Computed values

amorphous Ga-Zn oxide (Ga:Zn = 1:1), Zn atom (bonded to 4 O; 3.94 Å from the defect) at interstitial H (charge +1; as a hydroxyl; nearest metals Ga at 2.4 Å, Zn at 2.4 Å, Ga at 2.7 Å, Ga at 2.7 Å and Zn at 2.9 Å) | LAK on r²SCAN geometries (remark: such values missed their lab check; a learned potential made the glass; includes a lasting rearrangement of the glass) | ⁶⁷Zn quadrupolar coupling constant C_Q: 25.4 MHz
amorphous In-Zn-O with In:Zn = 1:3, Zn atom (bonded to 4 O at 1.94 to 2.17 Å), pristine, quenched model 5 | HSE06 on r²SCAN geometries (remark: such values missed their lab check; a learned potential made the glass) | ⁶⁷Zn quadrupolar coupling constant C_Q: 26.8 MHz
amorphous In-Zn-O with In:Zn = 1:5, Zn atom (neighbours O at 1.93, 1.96 and 2.01 Å; H at 1.75 Å; nearest metal Zn at 2.85 Å; 1.75 Å from the defect) at an O vacancy holding one H (charge +1; as H on metal; the missing O was bonded to 2 In and 2 Zn; nearest metals Zn at 2.0 Å, Zn at 2.0 Å, In at 2.2 Å, In at 2.9 Å and Zn at 3.2 Å) | HSE06 on r²SCAN geometries (remark: such values missed their lab check; a learned potential made the glass) | ⁶⁷Zn quadrupolar coupling constant C_Q: 7.6 MHz | asymmetry ηQ of the quadrupole coupling tensor: 0.64
amorphous In-Zn oxide (In:Zn = 1:2), Zn atom (bonded to 4 O at 1.88 to 2.11 Å), defect-free, quenched sample 3 | r2SCAN (remark: such values missed their lab check; a learned potential made the glass) | ⁶⁷Zn quadrupolar coupling constant C_Q: -26.3 MHz | asymmetry ηQ of the quadrupole coupling tensor: 0.87
amorphous phase of In-Ga-Zn-O with 2:1:3 cation stoichiometry, Zn atom (bonded to 4 O; 3.32 Å from the defect) at an O vacancy (charge +2; the missing O was bonded to 3 In and 1 Zn; nearest metals In at 2.3 Å, In at 2.3 Å, In at 2.4 Å, Zn at 2.8 Å and Zn at 3.3 Å) | r2SCAN (remark: such values missed their lab check; a learned potential made the glass) | ⁶⁷Zn quadrupolar coupling constant C_Q: 28.9 MHz | asymmetry ηQ of the quadrupole coupling tensor: 0.81
amorphous Ga-Zn oxide (Ga:Zn = 1:5), Zn atom (bonded to 4 O at 1.95 to 2.05 Å), defect-free, quenched sample 5 | r2SCAN (remark: such values missed their lab check; a learned potential made the glass) | ⁶⁷Zn quadrupolar coupling constant C_Q: 22.4 MHz | asymmetry ηQ of the quadrupole coupling tensor: 0.86
amorphous phase of In-Ga-Zn-O with 1:3:6 cation stoichiometry, Zn atom (bonded to 4 O at 1.96 to 2.07 Å), pristine, quenched model 6 | r2SCAN (remark: such values missed their lab check; a learned potential made the glass; the sign means little, as η is near 1) | ⁶⁷Zn quadrupolar coupling constant C_Q: 16.7 MHz | asymmetry ηQ of the quadrupole coupling tensor: 0.98
amorphous Ga-Zn-O with Ga:Zn = 5:1, Zn atom (bonded to 3 O; to 4 O without the defect; 2.59 Å from the defect) at an O vacancy (charge 0; the missing O was bonded to 2 Ga and 1 Zn; nearest metals Ga at 1.6 Å, Ga at 1.7 Å, Zn at 2.6 Å, Ga at 3.0 Å and Ga at 3.3 Å) | HSE06 on r²SCAN geometries (remark: such values missed their lab check; a learned potential made the glass) | ⁶⁷Zn quadrupolar coupling constant C_Q: 43.2 MHz
amorphous phase of In-Ga-Zn-O with 5:1:6 cation stoichiometry, Zn atom (bonded to 4 O; 3.32 Å from the defect) at an O vacancy holding one H (charge -1; as H on metal; the missing O was bonded to 2 In and 2 Zn; nearest metals Zn at 2.0 Å, In at 2.0 Å, Zn at 2.2 Å, In at 2.4 Å and Zn at 3.1 Å) | r2SCAN (remark: such values missed their lab check; a learned potential made the glass; it may ionize in a larger cell; metals trap two of the electrons, and in HSE06 such forms are almost never as stable as charge +1) | ⁶⁷Zn quadrupolar coupling constant C_Q: -10.8 MHz | asymmetry ηQ of the quadrupole coupling tensor: 0.22
amorphous Ga-Zn-O with Ga:Zn = 1:2, Zn atom (bonded to 4 O; 2.90 Å from the defect) at interstitial H (charge -1; as a hydroxyl; nearest metals Zn at 2.4 Å, Zn at 2.4 Å, Ga at 2.5 Å, Zn at 2.9 Å and Zn at 3.1 Å) | LAK on r²SCAN geometries (remark: such values missed their lab check; a learned potential made the glass; metals trap two of the electrons, and in HSE06 such forms are almost never as stable as charge +1; includes a lasting rearrangement of the glass; the sign means little, as η is near 1) | ⁶⁷Zn quadrupolar coupling constant C_Q: 19.3 MHz
amorphous Ga-Zn-O with Ga:Zn = 2:1, Zn atom (bonded to 4 O; 3.42 Å from the defect) at an O vacancy (charge +2; the missing O was bonded to 3 Ga; nearest metals Ga at 2.7 Å, Ga at 2.7 Å, Ga at 3.3 Å, Zn at 3.3 Å and Ga at 3.3 Å) | r2SCAN (remark: such values missed their lab check; a learned potential made the glass) | ⁶⁷Zn quadrupolar coupling constant C_Q: 17.4 MHz | asymmetry ηQ of the quadrupole coupling tensor: 0.62
amorphous In-Zn-O with In:Zn = 1:1, Zn atom (bonded to 4 O; 3.08 Å from the defect) at interstitial H (charge -1; as H on metal; nearest metals Zn at 1.6 Å, In at 2.0 Å, Zn at 2.4 Å, Zn at 2.7 Å and Zn at 3.1 Å) | HSE06 on r²SCAN geometries (remark: such values missed their lab check; a learned potential made the glass; usually not the lowest form at this charge; includes a lasting rearrangement of the glass) | ⁶⁷Zn quadrupolar coupling constant C_Q: 32.5 MHz
amorphous In-Ga-Zn oxide (In:Ga:Zn = 2:1:2), Zn atom (bonded to 4 O; 2.53 Å from the defect) at interstitial H (charge -1; as a hydroxyl; nearest metals Zn at 2.5 Å, In at 2.8 Å, In at 3.0 Å, In at 3.1 Å and Zn at 3.2 Å) | HSE06 on r²SCAN geometries (remark: such values missed their lab check; a learned potential made the glass; metals trap two of the electrons, and in HSE06 such forms are almost never as stable as charge +1) | ⁶⁷Zn quadrupolar coupling constant C_Q: -22.8 MHz
a-InGaZnO4 at a low density of 5.24 g/cm³, Zn atom (bonded to 4 O; 2.40 Å from the defect) at interstitial H (charge +1; as a hydroxyl; nearest metals Zn at 2.4 Å, Zn at 2.4 Å, Zn at 2.7 Å, In at 2.8 Å and Ga at 2.9 Å) | LAK on r²SCAN geometries (remark: such values missed their lab check; a learned potential made the glass; includes a lasting rearrangement of the glass; the sign means little, as η is near 1) | ⁶⁷Zn quadrupolar coupling constant C_Q: 26.5 MHz
amorphous phase of In-Ga-Zn-O with 1:1:4 cation stoichiometry, Zn atom (bonded to 4 O; 3.13 Å from the defect) at an O vacancy holding one H (charge -1; as H on metal; the missing O was bonded to 1 Ga and 2 Zn; nearest metals Ga at 1.6 Å, Zn at 1.7 Å, Zn at 2.3 Å, Zn at 3.1 Å and Zn at 3.2 Å) | LAK on r²SCAN geometries (remark: such values missed their lab check; a learned potential made the glass; metals trap two of the electrons, and in HSE06 such forms are almost never as stable as charge +1) | ⁶⁷Zn quadrupolar coupling constant C_Q: 45.3 MHz
amorphous phase of In-Ga-Zn-O with 1:1:2 cation stoichiometry, Zn atom (bonded to 5 O; 3.86 Å from the defect) at an O vacancy with one H 2.2 Å away (charge -1; as H on metal; the missing O was bonded to 2 Ga and 1 Zn; the metals nearest to the vacant site are Ga at 1.6 Å, Zn at 1.7 Å, Ga at 2.7 Å, Zn at 3.1 Å and Zn at 3.2 Å) | HSE06 on r²SCAN geometries (remark: such values missed their lab check; a learned potential made the glass; metals trap two of the electrons, and in HSE06 such forms are almost never as stable as charge +1; includes a lasting rearrangement of the glass) | ⁶⁷Zn quadrupolar coupling constant C_Q: 20.9 MHz